When Zn(C2H5)2 adsorbed on Mo(110) precovered with 10.7 F per nm² (1.12 nm² cell) is calculated with r2SCAN+rVV10//rev-vdW-DF2 (remark: the same calculation in rev-vdW-DF2 missed its lab check on clean surfaces; the layer rearranges into a higher form than its reference, and a lower one may exist; an adsorbed state may be short-lived; it may split as it lands; the layer has a lower arrangement that the search missed), the change in adsorption energy from the clean surface (positive if weaker) is 0.26 eV.